monoclinic Al1 Cs1 Te3 (P21/c, #14) by r²SCAN+rVV10 → gravimetric O2 uptake in the first step 4.4 %
orthorhombic Ge1 Na2 P2 (Ibam, #72) by DFT (r2SCAN) → gravimetric O2 uptake in the first step 5.9 %
Hg2SnS4 (I-4) by DFT (r2SCAN) → gravimetric O2 uptake in the first step 4.9 %